Computed values

According to r2SCAN+rVV10, C4H6N2O4S (P-1, No. 2) has a first-neighbor distance r(H–O) of 1.02 Å, a first-neighbor distance r(H–N) of 1.06 Å, a first-neighbor distance r(C–H) of 1.08 Å, a first-neighbor distance r(C–N) of 1.33 Å and a first-neighbor distance r(O–S) of 1.45 Å.